CaGeO₂(OH)₂ [Cc, monoclinic] by r2SCAN => conduction-band effective mass 0.46 m_e
Sr₂PdTiO₆ (strontium palladium titanium oxide) [P2₁/c, monoclinic] by r2SCAN => conduction-band effective mass 0.42 m_e
C₁₅H₁₆N₄O₄ [C222₁, orthorhombic] by r²SCAN+rVV10 => conduction-band effective mass 4.10 m_e
TlIn₂Br₂Cl [I4/mmm, tetragonal] by r²SCAN+rVV10 => conduction-band effective mass 0.32 m_e
C15H15BrN2O3 [P-1] by r²SCAN+rVV10 => conduction-band effective mass 9.70 m_e
HgF (mercury fluoride) [I4/mmm, tetragonal] by r²SCAN+rVV10 => conduction-band effective mass 0.39 m_e
CsPtO₂ (cesium platinum oxide) [Cmcm, orthorhombic] by r²SCAN+rVV10 => conduction-band effective mass 13.00 m_e
NaBiMgS₃ (sodium bismuth magnesium sulfide) [P2₁/m, monoclinic] by r2SCAN => conduction-band effective mass 0.39 m_e
Ca₂NpO₄ (calcium neptunium oxide) [Pbam, orthorhombic] by r2SCAN => conduction-band effective mass 6.10 m_e
La₂Ag₂O₂TeSe [P4mm, tetragonal] by r2SCAN => conduction-band effective mass 0.33 m_e
Rb3ZnMn2F9 [P-3m1] by r²SCAN+U => conduction-band effective mass 0.49 m_e
K2Ni2HfSe4 [P-1] by r2SCAN => conduction-band effective mass 0.52 m_e